First-principles data

[HISS] tetragonal BaMgAlSn2 (No. 119), +2.25% [001]/[100] shear strain: theoretical Eg = 0.00 eV
[SG4] BaYZn4 (C2/m): theoretical Eg = 0.00 eV
[DFT-HSE06] PbSi5 (C2/m): theoretical Eg = 0.53 eV
[rev-vdW-DF2] rhombohedral BaGe2 (No. 166): theoretical Eg = 0.00 eV [lab value: BaGe2 (orthorhombic, Pnma): band gap 1.0 eV]